First-principles data

## rhombohedral RbPbCl3 in R-3, no. 148, +1.6% biaxial strain in the (11-20) plane, other dimensions held
hybrid DFT (HSE06) results
mean distance to the nearest neighbour: 2.912 Å
shortest distance from Rb to its first shell of neighbours: 3.299 Å
longest distance from Rb to its first shell of neighbours: 3.432 Å

## rhombohedral CaAl2As2 in R-3m, no. 166, +5.4% shear strain between [1-100] and [11-20]
hybrid DFT (HSE06) results
mean distance to the nearest neighbour: 2.578 Å
shortest distance from Ca to its first shell of neighbours: 2.955 Å
longest distance from Ca to its first shell of neighbours: 3.059 Å

## orthorhombic Mn2Co3NiAu2N in Fmm2, no. 42, -2.25% biaxial strain in the (001) plane, other dimensions held
DFT (r2SCAN) results
mean distance to the nearest neighbour: 2.097 Å
shortest distance from Co to its first shell of neighbours: 1.936 Å
longest distance from Co to its first shell of neighbours: 1.994 Å

## Li2TlGaSe4 in I-42m, +3% shear strain between [001] and [110]
hybrid DFT (HSE06) results
mean distance to the nearest neighbour: 2.473 Å
shortest distance from Ga to its first shell of neighbours: 2.414 Å
longest distance from Ga to its first shell of neighbours: 2.426 Å

## monoclinic ZnCdGe2P2As2 in C2, no. 5, +3% shear strain between [010] and [100]
hybrid DFT (HSE06) results
mean distance to the nearest neighbour: 2.397 Å
shortest distance from Zn to its first shell of neighbours: 2.412 Å
longest distance from Zn to its first shell of neighbours: 2.483 Å

## rhombohedral PtAuPb2 in R-3m, no. 166
DFT (r2SCAN) results
remark: doubtful
mean distance to the nearest neighbour: 2.866 Å

## cubic LaIn3 in Pm-3m, no. 221, on the lattice of CaIn3
DFT (PBEsol) results
mean distance to the nearest neighbour: 3.277 Å
mean distance from the La site to its 12 nearest neighbours: 3.277 Å

## tetragonal AgNaIn2Te4 in I-42m, no. 121, on the lattice of AgCuIn2Te4
DFT (r2SCAN) results
mean distance to the nearest neighbour: 2.721 Å
mean distance from the Na site to its 4 nearest neighbours: 2.810 Å

## tetragonal RbCuWO4 in I-4, no. 82, +3% biaxial strain in the (001) plane, other dimensions held
hybrid DFT (HSE06) results
mean distance to the nearest neighbour: 2.020 Å
shortest distance from Rb to its first shell of neighbours: 3.150 Å
longest distance from Rb to its first shell of neighbours: 3.250 Å

## WNiGa in Cmmm, on the lattice of WNiAl
DFT (r2SCAN) results
mean distance to the nearest neighbour: 2.525 Å
mean distance from the Ga site to its 13 nearest neighbours: 2.737 Å

## trigonal InGaPSb in P3m1, no. 156, on the lattice of InGaAsSb
DFT (PBEsol) results
mean distance to the nearest neighbour: 2.523 Å
mean distance from the P site to its 4 nearest neighbours: 2.566 Å

## La2Pd3CuIn4 in P-4m2, on the lattice of La2Pd3CuAl4
DFT (r2SCAN) results
mean distance to the nearest neighbour: 2.659 Å
mean distance from the In site to its first shell of neighbours: 2.539 Å

## orthorhombic Au2TeS in Cmc21, no. 36
DFT (PBEsol) results
remark: doubtful
mean distance to the nearest neighbour: 2.514 Å
lattice constant a: 3.947 Å
lattice constant b: 11.74 Å

## orthorhombic InAl3As3P in Amm2, no. 38, +3% shear strain between [100] and [001]
hybrid DFT (HSE06) results
mean distance to the nearest neighbour: 2.451 Å
shortest distance from In to its first shell of neighbours: 2.557 Å
longest distance from In to its first shell of neighbours: 2.583 Å

## trigonal Hf2Nb3MoC4 in P3m1, no. 156, on the lattice of Ti2Nb3MoC4
DFT (PBEsol) results
mean distance to the nearest neighbour: 2.133 Å
mean distance from the Hf site to its first shell of neighbours: 2.220 Å

## monoclinic VSCl in C2/m, no. 12, -2.4% uniaxial strain along [010], other dimensions held
r2SCAN+D3(BJ) results
mean distance to the nearest neighbour: 2.326 Å
shortest distance from S to its first shell of neighbours: 2.267 Å
longest distance from S to its first shell of neighbours: 2.272 Å

## tetragonal Cd2InVAs4 in I-4, no. 82, +1.5% biaxial strain in the (001) plane, other dimensions held
DFT (r2SCAN) results
mean distance to the nearest neighbour: 2.489 Å
shortest distance from Cd to its first shell of neighbours: 2.691 Å
longest distance from Cd to its first shell of neighbours: 2.717 Å

## rhombohedral Ga4Al3SbAs6 in R3m, no. 160, +1.5% shear strain between [11-20] and [0001]
hybrid DFT (HSE06) results
mean distance to the nearest neighbour: 2.469 Å
shortest distance from As to its first shell of neighbours: 2.454 Å
longest distance from As to its first shell of neighbours: 2.485 Å

## tetragonal TaV7 in I4/mmm, no. 139, +1.5% shear strain between [001] and [100]
DFT (r2SCAN) results
mean distance to the nearest neighbour: 2.584 Å
shortest distance from V to its first shell of neighbours: 2.558 Å
longest distance from V to its first shell of neighbours: 3.166 Å

## tetragonal MoGe2, +1.6% uniaxial strain along [110], other dimensions held
DFT (r2SCAN) results
mean distance to the nearest neighbour: 2.663 Å
shortest distance from Mo to its first shell of neighbours: 2.695 Å
longest distance from Mo to its first shell of neighbours: 2.772 Å

## tetragonal Ru3Pt2NiAl2 in P4/mmm, no. 123, +5.4% shear strain between [001] and [110]
DFT (r2SCAN) results
mean distance to the nearest neighbour: 2.528 Å
shortest distance from Ru to its first shell of neighbours: 2.500 Å
longest distance from Ru to its first shell of neighbours: 2.813 Å

## TaWMo2S8 in Cm, -3.6% biaxial strain in the (100) plane, other dimensions held
r2SCAN+D3(BJ) results
mean distance to the nearest neighbour: 2.388 Å
shortest distance from Ta to its first shell of neighbours: 2.408 Å
longest distance from Ta to its first shell of neighbours: 2.415 Å

## rhombohedral SnC in R-3m, no. 166, on the lattice of GeC
DFT (r2SCAN) results
mean distance to the nearest neighbour: 1.738 Å
mean distance from the Sn site to its 3 nearest neighbours: 2.017 Å

## HgInPS in R3m, on the lattice of HgInPSe
DFT (r2SCAN) results
mean distance to the nearest neighbour: 2.533 Å
mean distance from the S site to its 4 nearest neighbours: 2.664 Å

## orthorhombic SrCaNi2Al6 in Amm2, no. 38, on the lattice of SrCaPt2Al6
DFT (r2SCAN) results
mean distance to the nearest neighbour: 2.612 Å
mean distance from the Ni site to its 5 nearest neighbours: 2.464 Å

## tetragonal Ru2NiSnSi2 in P4/mmm, no. 123, on the lattice of Ru2NiGeSi2
DFT (r2SCAN) results
mean distance to the nearest neighbour: 2.480 Å
mean distance from the Sn site to its 8 nearest neighbours: 2.716 Å

## monoclinic MgTiS3 in C2/c, no. 15, on the lattice of MgSiS3
DFT (r2SCAN) results
mean distance to the nearest neighbour: 2.271 Å
mean distance from the Ti site to its 4 nearest neighbours: 2.245 Å

## cubic Rh2AuGe in Fm-3m, no. 225, on the lattice of Rh2CuGe
DFT (r2SCAN) results
mean distance to the nearest neighbour: 2.569 Å
mean distance from the Au site to its 8 nearest neighbours: 2.569 Å

## hexagonal BaCo2Si in P63/mmc, no. 194, -3.6% biaxial strain in the (0001) plane, other dimensions held
DFT (PBEsol) results
mean distance to the nearest neighbour: 2.465 Å
shortest distance from Co to its first shell of neighbours: 2.263 Å
longest distance from Co to its first shell of neighbours: 2.326 Å

## W2Mo2S2Te5Se in Cm, +3% biaxial strain in the (001) plane, other dimensions held
HSE06+D3 results
mean distance to the nearest neighbour: 2.551 Å
shortest distance from W to its first shell of neighbours: 2.424 Å
longest distance from W to its first shell of neighbours: 2.729 Å

## cubic IrRu7 in Fm-3m, no. 225, +2.25% shear strain between [110] and [001]
DFT (r2SCAN) results
mean distance to the nearest neighbour: 2.664 Å
shortest distance from Ir to its first shell of neighbours: 2.664 Å
longest distance from Ir to its first shell of neighbours: 2.707 Å

## hexagonal MnNiGe in P63/mmc, no. 194, spins 90° spiral
DFT (PBEsol) results
mean distance to the nearest neighbour: 2.404 Å